DFT results

1. layer of (001)-oriented m-HfO$_{2}$ with an amorphous SiO$_{2}$ underlayer, Si atom (bonded to 4 O at 1.59 to 1.67 Å; 3.2 Å from the defect's centre; 1.2 Å into the amorphous SiO2 from the interface) at interstitial Hf (charge +4; 1.4 Å into the amorphous SiO2 from the interface) in a stack: HSE06 ΔSCF (remark: atoms' shifts narrowly missed their lab check; one small model of the interface; includes a wider rearrangement of the stack; atoms move off their sites; the frozen core made Si's shifts 12% too large in test molecules) Si 2p core-level shift with respect to the mean binding energy in the interior of a-SiO$_{2}$ without the defect 1.08 eV
2. isolated Cu adatom at the A-type step (square microfacet) of Ru(0001): transition-state theory on r²SCAN+rVV10 with PBEsol's prefactor (remark: this method missed its lab check on barriers; the slab's magnetism may be an artefact; only a scale, as the barrier is under 3 kT) Γ$_{hop}$ per path on the terrace at 250 °C 1.3e+11 s⁻¹, Γ$_{hop}$ per path on the terrace at 400 °C 2.4e+11 s⁻¹
3. gaseous SnF(dmamp), name: (1-dimethylamino-2-methyl-2-propoxo)fluorotin: ωB97M-V without VV10//ωB97X-D3(BJ) (remark: not checked against measurements) mean static electronic polarizability ⟨α⟩ 18.5 Å3
4. substitutional Ir on the Ru site in amorphous Ru$_{50}$Ti$_{50}$, mean over sites: r2SCAN meta-GGA (remark: a learned potential made the glass) electrons lost by Ir according to Bader charge analysis -1.59 e, Bader atomic volume of Ir 21.8 Å3, m_Ir 0.0 μ_B, first-neighbour distance of the Ir atom 2.51 Å
5. surface dissociation step SiCl$_{3}$F* + * → SiCl$_{3}$* + F* on Co/Si-terminated CoSi(100): harmonic transition-state theory on r²SCAN+rVV10//rev-vdW-DF2 (remark: the same calculation in rev-vdW-DF2 missed its lab check on barriers; DFT didn't follow the whole path; the slab's lower magnetic state isn't used) log10 of the rate constant of the forward reaction in s⁻¹ at 200 °C 8.5, log10 of the rate constant of the forward reaction in s⁻¹ at 300 °C 9.2, log10 of the rate constant of the forward reaction in s⁻¹ at 400 °C 9.7, log10(k$_{rev}$/s⁻¹) at 300 °C, per site at unit coverages 2.8, log10 of the reactive uptake coefficient per gas-surface collision at T = 300 °C -1.5
6. polar Pca2₁ phase of Hf$_{0.5}$Zr$_{0.5}$O$_{2}$ with 12.5 cat.% Sc and compensating vacancies on 3.12% of O sites, (111) film at +2% biaxial strain, one quasi-random Hf14Zr14Sc4O62 cell, single domain, axis 1 the long one and 3 along the polarization as counted from fluorite: r2SCAN meta-GGA (remark: not checked against measurements; the polar phase is strongly distorted; functionals disagree widely) piezoelectric tensor component e$_{33}$ -1.24 C/m²
7. saddle point of the gas-phase HfCl$_{4}$ + Si(NH$_{2}$)$_{4}$ → Hf(NH$_{2}$)Cl$_{3}$ + SiCl(NH$_{2}$)$_{3}$ reaction, singlet path; second reactant: a molecular model of an amino group; surface modeled: silicon nitride: ωB97X-D3(BJ) (remark: another of the model's groups binds in the highest saddle, which may lie too low) imaginary frequency magnitude 100 cm^-1, hafnium–nitrogen interatomic distance for the additional bond joining the reactants 2.30 Å, MBO(Hf–N) for the additional bond between reactants 1 and 2 0.52, Hirshfeld partial charge summed over the first reactant's atoms -0.23 e
8. amorphous Ga-Zn-O with Ga:Zn = 1:5, Zn atom (bonded to 4 O; to 5 O without the defect; 3.09 Å from the defect) at interstitial H (charge +1; as a hydroxyl; nearest metals Zn at 2.4 Å, Zn at 2.4 Å, Zn at 2.6 Å, Zn at 2.8 Å and Zn at 2.8 Å): r2SCAN meta-GGA (remark: not checked against measurements; a learned potential made the glass; includes a lasting rearrangement of the glass; without the cell's charged background, about 0.2 eV higher per unit of positive charge; with the core hole its sign may differ) initial-state contribution to the Zn 1s binding energy shift from the average over Zn atoms in the defect-free film 0.54 eV, change in the atom's initial-state Zn 1s binding energy on introducing the defect 0.15 eV